Q: What does r2SCAN give for Cu17GaP9 (I-4m2)?
A: The E_f is -0.12 eV/atom.

Q: What does r2SCAN give for the FeRuIrGe(100) surface (P4/nmm)?
A: The meta-GGA (r2SCAN) adsorption energy for *F is -0.51 eV.

Q: What does DD-RSH-CAM with spin-orbit coupling give for LiSr2Mg2AlN4 (P2_1/m)?
A: The theoretical DD-RSH-CAM minimum direct gap minus fundamental gap is 0.05 eV.

In the lab, CdCl2 (R-3m) shows a formation enthalpy of -391.5 kJ/mol, or -1.353 eV/atom (298 K).
Q: What does HSE06+D3 give for CdCl2 (P-3m1)?
A: The E_f is -1.30 eV/atom.